Simulation summary

IrCo6 (R-3m) | GAM | net spin moment 1.65 μB per atom
HfFe2O (Cmmm), spins 120° spiral | DFT (PBEsol) | maximum local spin moment 2.510 Bohr magnetons | energy difference E − E(ferromagnetic start) 13.13 meV per Fe atom | density of electronic states g(E) within roughly 0.4 eV on either side of the Fermi level 0.700 states/eV per atom
Pd3Mg (I4/mmm) | DFT-LDA | mean magnitude of the group velocity on the Fermi surface 2.737 10⁵ m/s
CuCr2Se4 (Fd-3m), -0.75% uniaxial strain along [111] | DFT (PBEsol) | cell parameter a 10.21 angstrom | density 6.025 g/cm3 | mean NN distance 2.381 angstrom | minimum first-shell coordination distance d_min of Cr 2.481 angstrom | maximum distance from Cr to its first-shell neighbors 2.483 angstrom | mean strain normal to the load axis 0.257 %; vs lab value: unstrained CuCr2Se4 (spinel, Fd-3m): a = 10.357 Å (normal spinel), density 5.818 g/cm³ (ceramic, X-ray density)
LaCoSn6 (P4/mmm), at 1 GPa | PBEsol+DMFT | calculated bandgap energy 0.00 eV
Sr2SH2 (P-3m1), +6.75% shear strain between [1-100] and [0001] | WC | strong-absorption edge at α = 10 × 10⁴ cm⁻¹ 3.120 eV | spectral reflectance at 589 nm 15.48 % | refractive index at 589 nm 2.297 | k (589 nm) 0.000 | refractive index at 193 nm 1.992 | k (193 nm) 1.487
MnFe5GeGa (Amm2) | rMS-RPBEl | net spin moment 1.53 μB per atom
NbNiAs (P-62m) | DFT (r2SCAN) | lowest zone-centre optic mode frequency (negative when imaginary) 103.9 1/cm